Computed values

| Formula | Case | Theory | Remark | 0/-1 defect level measured down from the conduction-band bottom of 4H-SiC [eV] | Defect level (0/-1) above EV of a-Al2O3 [eV] | Ec − E(0/-1), amorphous Al2O3 [eV] |
|---|---|---|---|---|---|---|
| C on Si's site near the interface of Al2O3 on 4H-SiC(0001) | 0.6 Å into the 4H-SiC from interface 2, the C face, (000-1), of 4H-SiC against Al2O3, at a site bonded to 4 C | HSE06 | one site in one model; a metastable level; includes a wider rearrangement of the stack; this method missed its lab check | 1.74 | 3.86 | 1.58 |